Calculated properties

## triclinic Y₄AgGa₃ [P1̄]
r2SCAN results
E_form: -0.64 eV per atom